Relaxed structures from a DFT study of the reaction ScCp2Cl* → ScCpCl* + (Cp)* on Al/Sc-terminated Al3Sc(111) precovered with 15.3 Al per nm²

They can include metastable forms and reference structures, such as a clean host or a free molecule. Learned potentials proposed many of the starting structures, and made any amorphous part.

A slab (Al115Sc28), relaxed in rev-vdW-DF2 with the first 56 atoms held:
143
Lattice="15.3199 0 0 -7.66 13.2674 0 0 0 30" pbc="T T F"
Sc 0 0 6
Al 7.66 0 6
Al 2.736 0.948 6
Al 10.396 0.948 6
Sc 5.471 1.895 6
Al 13.131 1.895 6
Al 0.547 2.843 6
Al 8.207 2.843 6
Al 3.283 3.791 6
Sc 10.943 3.791 6
Al -1.641 4.738 6
Al 6.019 4.738 6
Sc 1.094 5.686 6
Al 8.754 5.686 6
Al -3.83 6.634 6
Al 3.83 6.634 6
Al -1.094 7.581 6
Sc 6.566 7.581 6
Al 1.641 8.529 6
Al 9.301 8.529 6
Sc -3.283 9.477 6
Al 4.377 9.477 6
Al -0.547 10.424 6
Al 7.113 10.424 6
Al -5.471 11.372 6
Sc 2.189 11.372 6
Al -2.736 12.32 6
Al 4.924 12.32 6
Al 6.019 0.316 8.364
Al 13.678 0.316 8.364
Al 1.094 1.264 8.364
Sc 8.754 1.264 8.364
Al 3.83 2.211 8.364
Al 11.49 2.211 8.364
Sc -1.094 3.159 8.364
Al 6.566 3.159 8.364
Al 1.641 4.107 8.364
Al 9.301 4.107 8.364
Sc 4.377 5.054 8.364
Al 12.037 5.054 8.364
Al -0.547 6.002 8.364
Al 7.113 6.002 8.364
Al 2.189 6.95 8.364
Sc 9.848 6.95 8.364
Al -2.736 7.897 8.364
Al 4.924 7.897 8.364
Sc 0 8.845 8.364
Al 7.66 8.845 8.364
Al -4.924 9.793 8.364
Al 2.736 9.793 8.364
Al -2.189 10.74 8.364
Sc 5.471 10.74 8.364
Al 0.547 11.688 8.364
Al 8.207 11.688 8.364
Sc -4.377 12.636 8.364
Al 3.283 12.636 8.364
Sc 12.045 0.639 10.749
Al -0.527 1.587 10.718
Sc -2.19 6.303 10.737
Al 5.455 6.313 10.726
Al 8.217 7.256 10.722
Al -4.387 8.189 10.7
Sc 3.276 8.224 10.747
Al -1.626 9.14 10.719
Al 6.008 9.181 10.712
Al 1.086 10.1 10.744
Sc 8.76 10.111 10.743
Al -3.827 11.075 10.713
Al 3.821 11.069 10.745
Sc -1.089 12 10.743
Al 6.566 12.004 10.716
Al -5.99 12.962 10.713
Al 4.395 0.652 10.751
Al 7.124 1.579 10.762
Sc 2.202 2.543 10.757
Al 9.845 2.515 10.76
Al 4.921 3.497 10.764
Al 12.602 3.467 10.754
Al 0.025 4.438 10.818
Sc 7.662 4.417 10.764
Al 10.398 5.347 10.753
Al 2.715 5.383 10.838
Al 0.549 7.255 10.816
Al 1.638 12.965 10.758
Sc 6.553 7.623 12.985
Sc -3.326 9.458 12.957
Sc -7.588 13.237 13.008
Al 2.774 0.944 13.134
Sc 5.506 1.941 13.131
Al 13.219 1.863 13.132
Sc 10.956 3.717 13.128
Al 6.007 4.807 13.133
Al 11.462 6.611 13.142
Al 9.296 8.506 13.139
Al -0.601 10.386 13.1
Al 7.096 10.425 13.142
Al -5.433 11.374 13.137
Sc 2.148 11.401 13.103
Al 7.622 0.007 13.189
Al 10.407 0.91 13.163
Al 0.519 2.821 13.232
Al 8.23 2.852 13.223
Al -1.662 4.717 13.152
Al 8.762 5.712 13.194
Al 3.838 6.683 13.17
Al -1.149 7.596 13.158
Al 1.602 8.584 13.191
Al 4.377 9.522 13.151
Al -2.748 12.305 13.168
Al 4.966 12.321 13.171
Al 3.317 3.811 13.286
Sc 1.087 5.713 13.451
Al -2.986 7.888 15.447
Al -2.2 10.588 15.43
Al 13.877 0.201 15.492
Al 1.297 0.921 15.498
Al 3.831 1.857 15.542
Al 11.767 5.26 15.522
Al 7.086 6.147 15.453
Al 4.954 8.047 15.458
Al 7.661 8.86 15.504
Al -4.97 9.735 15.493
Al 3.146 10.133 15.55
Al 8.286 11.567 15.481
Al 12.55 2.663 15.631
Al 9.148 4.37 15.634
Al 0.45 10.026 15.618
Al 3.673 12.722 15.583
Al -1.828 13.24 15.608
Al 1.684 3.585 15.674
Al 5.689 3.853 15.672
Al 3.616 5.515 15.739
Al 0.94 12.691 15.681
Al 10.092 1.838 15.751
Al 7.484 1.996 15.816
Al -0.842 4.682 15.759
Al 9.692 7.058 15.828
Al 2.181 7.734 15.774
Al 5.725 10.775 15.849
Al -4.38 12.364 15.814
Al -0.465 7.37 15.854
Al -0.476 2.278 16.958
Al 1.217 5.712 17.216
